Within hybrid DFT (HSE06), SnBa₃S₅ [I4/mcm] is found to have a theoretical minimum vertical gap between the valence and conduction bands of 2.68 eV, a theoretical E_gap with SO coupling of 2.69 eV and a theoretical direct band gap with SOC of 2.69 eV.

Within hybrid DFT (HSE06), NaCu2NbS4 [Ama2] is found to have a theoretical minimum vertical gap between the valence and conduction bands of 2.72 eV and a theoretical E_gap with SO coupling of 2.69 eV.

Ag₂CaTeS₄ [Imma] was studied in hybrid DFT (HSE06), where its theoretical minimum vertical gap between the valence and conduction bands equals 0.46 eV, its theoretical E_gap with SO coupling equals 0.26 eV and its theoretical direct band gap with SOC equals 0.48 eV.

C12H8FN3 [P-1] was studied in hybrid DFT (HSE06), where its theoretical minimum vertical gap between the valence and conduction bands equals 3.26 eV and its theoretical E_gap with SO coupling equals 3.24 eV.

Within DFT (r2SCAN), LaK₃Te₂O₉ [P6₃/mmc] is found to have a theoretical minimum vertical gap between the valence and conduction bands of 3.62 eV and a theoretical E_gap with SO coupling of 3.63 eV.

Dy₂CBrCl [P3m1] was studied in hybrid DFT (HSE06) (remark: 4f levels left out), where its theoretical minimum vertical gap between the valence and conduction bands equals 1.55 eV.

Within hybrid DFT (HSE06), IrScBiO₆ [P3̄1c] is found to have a theoretical minimum vertical gap between the valence and conduction bands of 0.65 eV.

Within hybrid DFT (HSE06), C₁₇H₁₂Cl₂N₂O₂Pb [P1̄] is found to have a theoretical minimum vertical gap between the valence and conduction bands of 3.57 eV, a theoretical E_gap with SO coupling of 3.49 eV and a theoretical direct band gap with SOC of 3.53 eV.

C₁₇H₁₄N₂O₄ [P1̄] was studied in hybrid DFT (HSE06), where its theoretical minimum vertical gap between the valence and conduction bands equals 3.14 eV and its theoretical E_gap with SO coupling equals 3.13 eV.

Within hybrid DFT (HSE06), CdInO(AsO4) [C2/c] is found to have a theoretical minimum vertical gap between the valence and conduction bands of 3.19 eV and a theoretical E_gap with SO coupling of 3.17 eV.

Al₆Mg₂CaO₁₂ [P6̄] was studied in hybrid DFT (HSE06), where its theoretical minimum vertical gap between the valence and conduction bands equals 5.15 eV and its theoretical E_gap with SO coupling equals 5.12 eV.

Cr₂CdAcO₈ [I4̄m2] was studied in hybrid DFT (HSE06), where its theoretical minimum vertical gap between the valence and conduction bands equals 1.81 eV.

MnBiCaO₅ [P2₁/c] was studied in hybrid DFT (HSE06), where its theoretical minimum vertical gap between the valence and conduction bands equals 2.74 eV and its theoretical E_gap with SO coupling equals 2.65 eV.

C₁₆H₂₀Mo₆N₆NiO₂₂ [P1̄] was studied in hybrid DFT (HSE06), where its theoretical minimum vertical gap between the valence and conduction bands equals 3.38 eV.

InBiNa₄O₆ [C2] was studied in hybrid DFT (HSE06), where its theoretical minimum vertical gap between the valence and conduction bands equals 3.10 eV, its theoretical E_gap with SO coupling equals 3.03 eV and its theoretical direct band gap with SOC equals 3.12 eV.

Within hybrid DFT (HSE06), tetragonal SnCsBr₃ is found to have a theoretical minimum vertical gap between the valence and conduction bands of 0.92 eV, a theoretical E_gap with SO coupling of 0.66 eV and a theoretical direct band gap with SOC of 0.66 eV.

Within hybrid DFT (HSE06), Ba2TiGe2O8 [P4bm] is found to have a theoretical minimum vertical gap between the valence and conduction bands of 5.67 eV and a theoretical E_gap with SO coupling of 5.62 eV.

Within r²SCAN+rVV10, LaBa₂NaS₄ [P2/m] is found to have a theoretical minimum vertical gap between the valence and conduction bands of 1.91 eV.

Sr₂NF [Fd3̄m] was studied in GW (G0W0 from r²SCAN), where its theoretical minimum vertical gap between the valence and conduction bands equals 2.85 eV, its quasiparticle renormalization factor Z at the VBM equals 0.73, its QP weight at the CBM equals 0.82, its theoretical E_gap with SO coupling equals 2.83 eV and its theoretical direct band gap with SOC equals 2.84 eV.

CoAg₇F₁₂ [P1̄] was studied in r²SCAN+U, where its theoretical minimum vertical gap between the valence and conduction bands equals 0.26 eV.

HfMgN₂ [R3̄m] was studied in hybrid DFT (HSE06), where its theoretical minimum vertical gap between the valence and conduction bands equals 3.47 eV, its theoretical E_gap with SO coupling equals 2.14 eV and its theoretical direct band gap with SOC equals 3.36 eV.

Within hybrid DFT (HSE06), Fr2RbScF6 [Fm-3m] is found to have a theoretical minimum vertical gap between the valence and conduction bands of 8.41 eV, a theoretical E_gap with SO coupling of 8.20 eV and a theoretical direct band gap with SOC of 8.20 eV.

ReCs₂BrCl₅ [I4mm] was studied in r²SCAN+rVV10, where its theoretical minimum vertical gap between the valence and conduction bands equals 2.00 eV and its theoretical E_gap with SO coupling equals 1.76 eV.

TiFeCsSe₃ [P2₁/m] was studied in hybrid DFT (HSE06), where its theoretical minimum vertical gap between the valence and conduction bands equals 0.99 eV.